Computed values

crystal & space group & system & functional & remark & electron affinity χ [eV] \\
\hline
MgSiPAs & - & (010)-cut slab, ~8 Å thick ({110} of the parent tetragonal lattice) & HSE12 & - & 4.04 \\
ScSb$_3$Se$_4$Te$_2$ & Pm, #6 & freestanding sheet, 2L & rVV10 & doubtful & 3.99 \\
YScCTe & P63mc & (11-20) surface, 9.2 Å film & DFT (r2SCAN) & - & 3.86 \\
Pb$_4$GeTe$_5$ (11$\bar{2}$0) surface & R$\bar{3}$m, #166 & 8.9 Å thick film & hybrid DFT (HSE06) & - & 3.71 \\
CsAsH (010) surface & C2/m, #12 & 14.1 Å thick film & hybrid DFT (HSE06) & - & 2.08 \\
CdHgZn$_3$Se$_5$ (100) surface & Imm2, #44 & 4.1 Å thick film & DFT (r2SCAN) & - & 3.60 \\
WN2 & P6422 & (10-11) surface, 15.8 Å film & HISS & - & 4.72 \\
KNaGe2As2 & P3m1 & (11-20) surface, 5.7 Å film & DFT-PBEsol & - & 2.62 \\
Li$_2$SrAsH (100) surface & Cmcm, #63 & 6.3 Å thick film & HISS & - & 2.21 \\
AcScTeO$_6$ (11$\bar{2}$0) surface & P312, #149 & 8.0 Å thick film & r²SCAN+rVV10 & - & 4.14 \\
Sn$_2$Mo$_2$S$_5$Se$_3$ & Cm, #8 & freestanding sheet, 2L & r²SCAN+D3(BJ)-ATM & doubtful & 5.13 \\
CsBH$_4$ (cesium borohydride) & F$\bar{4}$3m, #216 & (001)-oriented surface, 14.4 Å thick film & hybrid DFT (HSE06) & - & 0.62 \\
CrSCl (chromium sulfide chloride) & P3m1, #156 & freestanding sheet, 1L & hybrid DFT (HSE06) & doubtful & 4.66 \\
SnZnSSe & - & Br incorporated on the Se sublattice (Br$_{Se}$) in a sheet, Br doping level: 25% & DFT (r2SCAN) & doubtful & 4.87 \\
ZrSHBr & R3m, #160 & freestanding sheet, 1L & r²SCAN+D3(BJ)-ATM & doubtful & 4.57 \\
Ba$_2$HfOS$_3$ (010) surface & Immm, #71 & 12.4 Å thick film & DFT-PBEsol & - & 2.92 \\
LiAlP$_2$S$_6$ & - & Pb incorporated on the P sublattice (Pb$_{P}$) in a sheet, substituted fraction x = 1/8 & DFT (r2SCAN) & - & 6.20 \\
M-type GdTaO4 & C2/c & (010) surface, 11.0 Å film & DFT (r2SCAN) & - & 3.40 \\
Hf$_3$PTe$_3$ (010) surface & P2$_1$/m, #11 & 3.8 Å thick film & hybrid DFT (HSE06) & doubtful & 4.14 \\
NaAcPo$_2$ (11$\bar{2}$0) surface & R$\bar{3}$m, #166 & 12.0 Å thick film & optPBE-vdW & - & 3.30 \\
Li$_2$ZnSi (0001) surface & P6$_3$/mmc, #194 & 4.1 Å thick film & DFT (LDA) & - & 1.60 \\
Ag3Te & I4/mmm & (100) surface, 4.3 Å film & DFT (r2SCAN) & - & 3.80 \\
Mg2GeO4 & Fddd & (001) surface, 13.5 Å film & vdW-DF2 & - & 4.23 \\
Cs$_2$PtH$_4$ (100) surface & P4$_2$/mnm, #136 & 15.2 Å thick film & TPSS & - & 0.96 \\